The (11-20) surface of FeSb3(PO4)6 (R3) was studied in r2SCAN+U (remark: may be polar), where its surface energy equals 1.29 J/m2.
ordered Cd0.8Zn0.2Te (I-4, No. 82) (temperature: 300) was studied in r2SCAN+rVV10, where its lattice thermal conductivity along c at 300 K by the Boltzmann equation in r2SCAN equals 3.64 W/(m K).
InZnAgTe3 (Cm, No. 8) was studied in a fit to the RPA's screening (on r2SCAN's bands), where its inverse range of the screening equals 1.15 Å⁻¹.
Within r2SCAN+rVV10, Be2GeSiN4 (Pc) is found to have a density of 4.16 g/cm³, an energy above competing phases of 3 meV/atom and a cohesive energy of 5.62 eV/atom.
Within DFT (r2SCAN), Ga3Cu7Li2 (I4/mmm, No. 139) is found to have a density of 7.55 g/cm³, an energy above competing phases of 10 meV/atom, a cohesive energy of 3.40 eV/atom and a states at Fermi level of 0.26 per eV per atom.
The (103) surface plane of Zn2Zr4O (P4/mmm, No. 123) was studied in DFT (r2SCAN), where its work function equals 4.15 eV.
Within r2SCAN+rVV10, SbTe2Se6 (C2/m, No. 12) is found to have a volume of 27.4 Å³/atom.
Within derived from AMSET without the carriers' screening of phonons (r2SCAN's bands fitted to HSE06's, with spin-orbit coupling), and from the phonons' Boltzmann equation (r2SCAN+rVV10), ordered Mg0.5Cd0.5Se (Pna21, No. 33) (temperature: 600, bands: hse06, carriers: electrons, doping: 19) is found to have a peak figure of merit with electrons at 600 K for the lattice scaled from 300 K of 0.095.
ordered In0.5Al0.5Sb (I-42d, No. 122) was studied in r2SCAN's bands fitted to HSE06's (with spin-orbit coupling), where its band gap of the bands used, in HSE06 with spin-orbit coupling equals 1.08 eV.
Al2GeSe (I-42d) was studied in Boltzmann equation in r2SCAN, where its share of the lattice thermal conductivity that is tunnelling between modes at 300 K by the Boltzmann equation in r2SCAN equals 1.16 %, its ratio of the lattice thermal conductivity in r2SCAN at 300 K in the best direction to that in the worst equals 1.06, its lattice thermal conductivity in r2SCAN at 300 K in the worst direction equals 21.62 W/(m K), its mean width of the phonons, as a share of their frequency, in r2SCAN at 300 K equals 0.8 % and its mean lattice thermal conductivity at 300 K by the Boltzmann equation in r2SCAN equals 22.48 W/(m K).
Within DFT (r2SCAN), Er6C3Te2 (P-3m1) is found to have a bulk modulus of 84 GPa.
The (110) surface plane of B2 GaRh (Pm-3m, No. 221) was studied in DFT (r2SCAN), where its surface energy equals 1.29 J/m2.
Al8Mn4Sm (I4/mmm, No. 139) was studied in r2SCAN+DMFT at 600 K with a fixed double counting, paramagnetic, with an assumed rate for phonons, where its resistivity at 600 K by DMFT equals 113 μΩ cm.
Within r2SCAN+rVV10, GaNd4Te3 (P2/c, No. 13) is found to have a ratio of the second-greatest to the greatest of the three principal plasma energies of 0.96, a share of sunlight that a flat surface absorbs of 60 %, a plasmonic quality −ε1/ε2 at 800 nm of 0.00, a reflectance at 800 nm of 42 % and a contrast of the reflectance between polarisations at 800 nm of 2 points.
Within r2SCAN+rVV10, bismuth sulfide (Bi2S3) (P21/c, No. 14) is found to have a bulk modulus of 26 GPa. In experiments on Bi2S3 (Pnma), the bulk modulus is 36.6 GPa.
Within DFT (r2SCAN), the (101) surface of ZrMoAl6 (P4/mmm) is found to have a work function of 4.27 eV.
Within DFT (r2SCAN), Sc6GeSe5 (Pmmm, No. 47) is found to have a net moment of 0.00 μB/atom.
Within DFT (r2SCAN), CaSb (Fm-3m, No. 225) is found to have a highest vibration at Γ, without the longitudinal shift of 179 cm⁻¹, a lowest optical vibration of 179 cm⁻¹ and a frequency of Ca in step with its own copies of 154.9 cm⁻¹.
Within hybrid DFT (HSE06), wurtz-stannite HgAg2GeS4 is found to have an energy of formation of -0.32 eV/atom.
Within r2SCAN, for the best-conducting or the mean polarisation, Nb2Ni5 (Ibam) (remark: above a zero of ε1 at 0.66 eV that is too damped to count) is found to have an energy of the lowest plasmon for the best-conducting or the mean polarisation of 15.83 eV.
TiBa4O6 (R-3c, No. 167) was studied in DFT (r2SCAN), where its volume equals 17.5 Å³/atom.
Within MPB, on r2SCAN with the gap of HSE06, HfTe3O8 (Ia-3, No. 206) is found to have a shortest wavelength at which a waveguide's dispersion is anomalous of 656 nm.
Ni4CuS8 (F-43m, No. 216) was studied in time-dependent r2SCAN, where its main peak of electron energy loss by TDDFT equals 22.6 eV.
Within hybrid DFT (HSE06), orthorhombic lanthanum tantalate is found to have a calculated band gap of 4.94 eV.